First-principles data

[RPBE-D3//r2SCAN+rVV10] 2-butyne adsorbed on α-cristobalite SiO2(101) with 4.9 single silanols per nm², coverage 0.61 per nm², intact (remark: the same calculation in r2SCAN+rVV10 missed its lab check): adsorption energy (negative if bound) = -0.54 eV
[HSE06] cubic calcium fluoride [#225], Ti_Ca (remark: this method missed its lab check on levels): zero-phonon energy for electron capture at a centre of charge +2 = 5.66 eV, Franck-Condon shift d_FC for capture of an electron by a center of charge +2 = 1.96 eV, average phonon energy for electron capture in charge state +2 = 59 meV, lower limit on the Huang–Rhys factor for electron capture by a center of charge +2 = 33.3, classical ΔE_b for nonradiative electron capture at charge +2 = 1.75 eV, luminescence peak if a centre of charge +2 captures an electron radiatively = 3.70 eV
[optB88-vdW//rev-vdW-DF2] CH2NH adsorbed on Al/Sc-terminated Al3Sc(111) (remark: the same calculation in rev-vdW-DF2 missed its lab check): adsorption energy E_ads (negative = bound) = -2.12 eV, energy of formation from CH4(g), NH3(g) and H2(g) = 0.23 eV
[r²SCAN] SiC (polytype 3C, space group F-43m, dopant Ge, C-site dopant occupancy 3.12%, concentration 1.5×10²¹ cm⁻³), periodic array of neutral dopants, at the undoped r2SCAN lattice, no spin-orbit coupling (remark: not checked against measurements; the valence band edge is ill-defined): doping-induced shift of the lowest sublevel of the split valence band edge = -0.412 eV, Bloch spectral weight of the lowest level of the split VBM = 48 %, shift of the second-lowest VBM sublevel (doped − undoped) = 0.499 eV, spectral weight of the second-lowest sublevel of the split valence band edge = 49 %
[ωB97X-D3(BJ)] addition reaction MoO2Cl2 + BH3 → MoH(O)(BH2O)Cl2 in the gas phase: Hirshfeld atomic charge on molybdenum in reactant 1 = 0.89 e, d(B–H) of the reacting bond in the second reactant = 1.20 Å, MBO(B–H) for the reacting bond in the second reactant = 0.98, Hirshfeld charge on B in the second reactant = 0.18 e
[PBE0-D3(BJ)] gas-phase reaction ZrCl3(NHEt) → ZrHCl3 + HN=CHMe: magnitude of the imaginary frequency at the transition state = 156 cm^-1, C-H distance of the breaking bond at the TS = 2.017 Å, Zr-N distance of the breaking bond at the TS = 2.283 Å, Zr···H separation in the TS structure for the nascent bond = 1.875 Å
[ωB97M-V/SMD//B3LYP-D4] oxidation of the Ge–Si bond in the SiGe cluster model Ge(OH)2F-SiH3 by HO2⁻ in water, 3 further explicit waters, etchant at 1 mol/L, multistep oxidation (remark: this method missed its lab check; ωB97M-V's barriers for Ge and SiGe are far above those from measured etch rates): Gibbs free energy barrier at 25 °C (largest rise from the reactants or any preceding minimum) = 84.5 kJ/mol, log₁₀(k_TST/s⁻¹) per bond (25 °C, [etchant] = 1 M) = -2.0
[PBEsol ΔSCF on r2SCAN+rVV10 geometries] Ru(0001), with a quarter layer of O in hcp hollows (2×2), surface Ru atom (bonded to O and 9 Ru, and to Cl of the adsorbate; 1.1 Å below the adsorbate-free surface's top heavy atom; one of 2 alike) beside intact adsorbed HfCl4, coverage 0.99 per nm² (remark: its lab check passed, but had no case like this): Ru 3d5/2 binding energy (referenced to the Fermi level, calibrated to one measured line) = 280.06 eV, Ru 3d5/2 binding energy shift relative to the substrate peak = 0.07 eV